Calculated properties

CoPdNi4 (space group P4mm) by HSE06 (remark: doubtful: the cell isn't fully relaxed) → calculated E_gap 0.00 eV
Mg6GeO8 (space group Fm-3m) by PBE0 → calculated E_gap 6.81 eV
Nb2RuAl3, slab cut parallel to the (10-10) plane, about 13 Å thick (on the ordered crystal's own axes), with Ge for the outermost Al by HISS+SOC → calculated E_gap 0.00 eV
TaNbPd (space group P4/nmm), (100) slab, 8.2 Å film by HSEsol+SOC → calculated E_gap 0.00 eV
TiNb4Mo5 (space group P4/mmm) by HISS → calculated E_gap 0.00 eV
NbFe2In (space group Fm-3m), (110) slab, 6.4 Å film by HSE06 → calculated E_gap 0.00 eV
ScHfP2 (space group I41/amd), (110) surface, 7.4 Å film by HSE06 → calculated E_gap 0.00 eV
CoPd2 (space group Immm), (110) slab, 10.9 Å film by r2SCAN → calculated E_gap 0.00 eV
ErIr2Si2 (space group I4/mmm) by HSE06 → calculated E_gap 0.00 eV
GaAl2P2Sb (space group Cm), (010) slab, 10.0 Å film by HSE12s+SOC → calculated E_gap 1.39 eV
Ti3Si (space group Pm-3n) by WC → calculated E_gap 0.00 eV
WSeTe (space group Pmmn), free-standing 2D crystal, 2 layers by rVV10 → calculated E_gap 1.00 eV
HfP2O6F2 (space group P-3m1), free-standing 2D crystal, 2 layers by HSE06+D3 → calculated E_gap 6.78 eV
CsRbK2Ca4Sb4 (space group I4mm) by PBEsol → calculated E_gap 1.50 eV
InGa2B2P5 (space group R3m), (11-20) slab, 3.6 Å film by HSE06 → calculated E_gap 2.32 eV
Sn3Ge3N8 (space group Imm2) by DD-PBE0 → calculated E_gap 1.72 eV